First-principles data

- tetragonal Cd3MnSe4 in #111, on the lattice of MnHg3Se4: DFT-PBEsol largest normal-mode wavenumber at the simulation cell's Brillouin-zone center 223.4 cm⁻¹, maximum site-projected spin moment 4.219 μB